{"compound": "Mg5Zn3Se6Te2", "space_group": "P1", "system": "ordered, space group P1, 54% unlike pairs", "method": "DFT-LDA", "enthalpy of formation [eV per atom]": -0.90}
{"compound": "MnCoGe", "space_group": "P63/mmc", "method": "DFT (PBEsol)", "theoretical band gap [eV]": 0.00}
{"compound": "Fe2PtPd", "space_group": "P4/mmm", "system": "FM spin arrangement", "method": "DFT (PBE)", "V/N [A^3/atom]": 14.0}
{"compound": "LiLaCdP2", "space_group": "Pmmm", "method": "DFT (PBEsol)", "B0 [GPa]": 70}
{"compound": "WMoS3Se", "system": "isolated sheet", "method": "r2SCAN meta-GGA", "unit-cell edge length a [Å]": 3.218, "unit cell dimension b [Å]": 5.567, "mean nearest-neighbor separation [Å]": 2.423, "vertical height h between the lowest and highest atoms [Å]": 3.263, "minimum first-shell distance around Mo [Å]": 2.406, "largest Mo–ligand distance in the first coordination shell [Å]": 2.535}
{"compound": "TaNbC2", "space_group": "P-6", "method": "DFT (PBEsol)", "enthalpy of formation [eV per atom]": -0.11}
{"compound": "CdZnSeTe", "space_group": "R3m", "method": "DFT-LDA", "unit-cell edge length a [Å]": 4.218, "unit-cell edge length c [Å]": 21.05, "density ρ [g/cc]": 5.905, "mean nearest-neighbor separation [Å]": 2.554, "minimum first-shell distance around Zn [Å]": 2.522, "largest Zn–ligand distance in the first coordination shell [Å]": 2.588}
{"compound": "BST50", "space_group": "Fm-3m", "system": "uniaxially strained by -0.75% along [111]", "method": "PET-OMat-S (machine-learned potential)", "strain energy per atom [meV atom⁻¹]": 0.613, "axial stress under uniaxial loading (tensile positive) [GPa]": -2.086}
{"compound": "molybdenum", "space_group": "Im-3m", "system": "+2.4% uniaxial deformation along [111], cell otherwise fixed", "method": "DFT-LDA", "density of states within about 0.2 eV of the Fermi energy [states/eV per atom]": 0.630, "mean Fermi velocity ⟨vF⟩ [10⁵ m/s]": 8.050, "strain energy per atom [meV atom⁻¹]": 10.65, "axial stress under uniaxial loading (tensile positive) [GPa]": 9.381}
{"compound": "GeSnSe4", "system": "isolated sheet", "method": "DFT (PBE)", "E_vac − E_CBM [eV]": 5.60}
{"compound": "Ti2HfMoC4", "space_group": "P2/m", "method": "PET-MAD-S 1.6 (machine-learned potential)", "enthalpy of formation [eV per atom]": -0.81}
{"compound": "GeSiN2O", "space_group": "Cm", "system": "(001) in-plane biaxial strain of -1.5%", "method": "DFT-LDA", "V/N [A^3/atom]": 12.2}